DFT results

## methylated amorphous SiO2 (a model of SiOCH), with 2.8 Si-CH3 and 1.4 OH per nm², reaction O-H* + AlMe2(OiPr) → O-AlMe2* + iPrOH (AlMe2(OiPr) = isopropoxodimethylaluminium), 1.45 nm² cell, gas at 10 Pa
transition-state theory on rev-vdW-DF2//r2SCAN+rVV10 results
remark: not checked against measurements; an upper limit; one patch of a glass that a learned potential made; the slab may have a lower form
Arrhenius-form activation energy for release of the gaseous product from the surface at 250 °C: 1.21 eV
lg(k_des/s⁻¹) for gaseous product desorption, T = 250 °C: 6.4